Calculated properties

Compound; Space group; Case; Method; Remark; in-plane (basal) diffusion activation energy Q of Zr at 300 °C (net atomic transport, not tracer) [eV]; Base-10 logarithm of the in-plane (basal) diffusion coefficient of Zr for net transport rather than tracer motion, in cm²/s, at 100 °C; Base-10 logarithm of the in-plane (basal) diffusion coefficient of Zr for net transport rather than tracer motion, in cm²/s, at 300 °C; Base-10 logarithm of the in-plane (basal) diffusion coefficient of Zr for net transport rather than tracer motion, in cm²/s, at 400 °C
Al₃Zr; I4/mmm; stoichiometric composition, Strukturbericht D0_23; PBEsol + transition-state theory with r²SCAN vibrations; "the same calculation in r2SCAN missed its lab check on diffusion in compounds; a lower path may exist"; 4.31; -59.2; -38.9; -33.3